Simulation summary

With r²SCAN, we obtain for a (010)-oriented film of RuTiO4 (film thickness ca. 13 Å, Miller indices {110} in the underlying tetragonal lattice, S substitution at the outermost O positions) a net magnetic moment μ of 0.26 μ_B/atom.
With LDA, we obtain for a B20 manganese monosilicide(001) slab (d_slab = 4.5 Å) a net magnetic moment μ of 1.01 μ_B/atom.
Calculations on a rhombohedral vanadium sesquioxide(0001) slab (d_slab = 9.5 Å) with RPBE yield a net magnetic moment μ of 0.61 μ_B/atom.
Calculations on a (001)-oriented film of NbTa2Ge4Si2 (roughly 13 angstroms thick, using the ordered phase's crystallographic axes, outermost germanium atoms replaced by vanadium) with LDA yield a net magnetic moment μ of 0.12 μ_B/atom.
Calculations on Cu2ReBr6 (space group R-3) with rev-vdW-DF2 yield a net magnetic moment μ of 0.33 μ_B/atom.
With r2SCAN+rVV10, we obtain for Co5AgPd (space group P21/m) a net magnetic moment μ of 1.38 μ_B/atom.
In the lab, Co (phase not stated) shows a saturation moment per atom of 1.71 μB (ground state). Calculations on dhcp cobalt with LDA yield a net magnetic moment μ of 1.59 μ_B/atom.
With rev-vdW-DF2, we obtain for Mn2P2As3Cl3 (space group P31m) a net magnetic moment μ of 0.87 μ_B/atom.
With PBE, we obtain for a sheet of VSnSSe3 (space group Cm) (1 layer) a net magnetic moment μ of 0.14 μ_B/atom.
Calculations on the (101) surface of CuAl2-type CrSb2 (space group I4/mcm) (4.3 Å film) with r²SCAN yield a net magnetic moment μ of 1.30 μ_B/atom.
Calculations on a sheet of VSeTe (space group P-3m1) (1 layer) with rev-vdW-DF2 yield a net magnetic moment μ of 0.31 μ_B/atom.
Calculations on Ni5MnCo6Fe4 (space group Fmmm) with PBE yield a net magnetic moment μ of 1.63 μ_B/atom.